Simulation summary

| crystal | case | functional | remark | result |
|---|---|---|---|---|
| Si₃₂P₄O₇₄ model of phosphosilicate glass with one phosphorus atom per eight silicon atoms | reaction P=O + H2 → P(H)-OH of one molecule with one P=O bond, at one 1.45 Å bond picked as typical, with the attacked P bonded to O at 1.45, O at 1.57, O at 1.58 and O at 1.58 Å, and the double bond's O to 1 P | rev-vdW-DF2 on r2SCAN+rVV10 geometries | barely checked against measurements; the glass is a bond-switching model; probably about 0.2 eV too low, to judge by coupled cluster on molecules | ΔE‡ (relative to the separated gas molecule and glass) 2.10 eV; activation barrier ΔE‡ referenced to the molecule's most stable precursor state at the bond 2.20 eV |
| amorphous SiC:H dielectric whose H atomic fraction is 42% (represented by Si₄₀C₄₄H₆₀) | reaction Si-H + H2S → Si-SH + H2 of one molecule with one Si-H bond, at one 1.49 Å bond picked for a low transition state, with the attacked Si bonded to 1 H and 3 C, and the leaving H to 1 Si | PBE0-D3(BJ) on r2SCAN+rVV10 geometries | barely checked against measurements; the glass is a bond-switching model; probably about 0.2 eV too low, to judge by coupled cluster on molecules | ΔE‡ (relative to the separated gas molecule and glass) 1.41 eV; activation barrier ΔE‡ referenced to the molecule's most stable precursor state at the bond 1.54 eV |
| a-GeO₂ | reaction Ge-O + HBr → Ge-Br + H-O of one molecule with one Ge-O bond, at one 1.74 Å bond picked for a low product, with the attacked Ge bonded to 4 O, and the leaving O to 2 Ge at an angle of 136° to the bond | rev-vdW-DF2 on r2SCAN+rVV10 geometries | barely checked against measurements; a learned potential made the glass; probably about 0.2 eV too low, to judge by coupled cluster on molecules; the attacked bond doesn't fully break | ΔE‡ (relative to the separated gas molecule and glass) 0.15 eV; activation barrier ΔE‡ referenced to the molecule's most stable precursor state at the bond 0.55 eV |
| organosilicate glass (SiCOH) with CH2 as a quarter of its bridges (modelled as Si32C16O48H32) | reaction Si-C + CH3OH → Si-OCH3 + H-C of one molecule with one Si-C bond, lowest found in a search over such bonds | r2SCAN on r2SCAN+rVV10 geometries | barely checked against measurements; the glass is a bond-switching model; probably about 0.2 eV too low, to judge by coupled cluster on molecules | ΔE‡ (relative to the separated gas molecule and glass) 1.57 eV |
| a-GeSe | reaction Ge-Ge + HF → Ge-F + H-Ge of one molecule with one Ge-Ge bond, at one 2.59 Å bond picked for a low transition state, with the attacked Ge bonded to 2 Se and 1 Ge, and the leaving Ge to 3 Se and 1 Ge at angles of 107°, 116° and 122° to the bond | r2SCAN on r2SCAN+rVV10 geometries | barely checked against measurements; a learned potential made the glass; probably about 0.2 eV too low, to judge by coupled cluster on molecules | ΔE‡ (relative to the separated gas molecule and glass) 0.71 eV; activation barrier ΔE‡ referenced to the molecule's most stable precursor state at the bond 0.70 eV |
| a-Al₂SiO₅ | reaction Si-O + HCl → Si-Cl + H-O of one molecule with one Si-O bond, at one 1.61 Å bond picked as typical, with the attacked Si bonded to 4 O, and the leaving O to 2 Si at an angle of 144° to the bond | r2SCAN+rVV10 | barely checked against measurements; a learned potential made the glass; other bonds change too; probably about 0.2 eV too low, to judge by coupled cluster on molecules; the search is unsure in glasses with a metal; includes a lasting rearrangement of the glass | ΔE‡ (relative to the separated gas molecule and glass) 2.39 eV |
| hydroxylated α-cristobalite SiO₂(101) with 4.9 single silanols per nm² | reaction O-H* + Co(acac)2 → O-Co(acac)* + Hacac (first ligand exchange), 1.63 nm² cell | ωB97M-V//r2SCAN+rVV10 | r2SCAN+rVV10 missed its lab check on barriers; a structure isn't fully relaxed | transition-state energy relative to the separated reactants -0.99 eV |
| FSG (SiOF) with 7 at.% F (modeled as Si₃₆F₈O₆₈) | reaction Si-O + HBr → Si-Br + H-O of one molecule with one Si-O bond, lowest found in a search over such bonds | r2SCAN+rVV10 | barely checked against measurements; the glass is a bond-switching model; probably about 0.2 eV too low, to judge by coupled cluster on molecules | ΔE‡ (relative to the separated gas molecule and glass) 0.95 eV |
| dimerized Ge(100)-(2×1) with one OH at the same end of every dimer in the row and one H at the opposite end | etch step (*Ge)2(*GeH)Ge(OH) + HCl(g) → (*Ge)(*GeH)GeCl(OH) + *GeH (HCl breaking the Ge-Ge back bond), at the Ge that starts bonded to O at 1.80, Ge at 2.44, Ge at 2.45 and Ge at 2.52 Å, whose 2.45 Å bond breaks, 1.28 nm² cell | HSE06-D3(BJ)//r2SCAN+rVV10 | r2SCAN+rVV10 missed its lab check on barriers; a higher saddle may lie on the way; a lower path may exist; the saddle covers only a later part of the step | transition-state energy relative to the separated reactants 1.60 eV |
| porous organosilicate glass (SiCOH) with a CH3:Si ratio of 2:3 (Si₂₇C₁₈O₄₅H₅₄ model) | reaction Si-CH3 + HBr → Si-Br + CH4 of one molecule with one Si-CH3 bond, lowest found in a search over such bonds | r2SCAN on r2SCAN+rVV10 geometries | barely checked against measurements; the glass is a bond-switching model; probably about 0.2 eV too low, to judge by coupled cluster on molecules | ΔE‡ (relative to the separated gas molecule and glass) 1.45 eV |
| a-GeS₂ | reaction Ge-S + H2S → Ge-SH + H-S of one molecule with one Ge-S bond, at one 2.22 Å bond picked as typical, with the attacked Ge bonded to 4 S, and the leaving S to 2 Ge at an angle of 106° to the bond | PBE0-D3(BJ) on r2SCAN+rVV10 geometries | barely checked against measurements; a learned potential made the glass; probably about 0.2 eV too low, to judge by coupled cluster on molecules | ΔE‡ (relative to the separated gas molecule and glass) 1.03 eV; activation barrier ΔE‡ referenced to the molecule's most stable precursor state at the bond 1.56 eV |
| silicon-rich amorphous SiN:H network in which H makes up 13% of the atoms (Si₅₂N₅₆H₁₆ cell) | reaction Si-Si + NH3 → Si-NH2 + H-Si of one molecule with one Si-Si bond, mean over 3 typical bonds | r2SCAN+rVV10 | barely checked against measurements; the glass is a bond-switching model; probably about 0.2 eV too low, to judge by coupled cluster on molecules; many such bonds gave no path; at some sites a higher saddle may lie on the way | ΔE‡ (relative to the separated gas molecule and glass) 2.48 eV |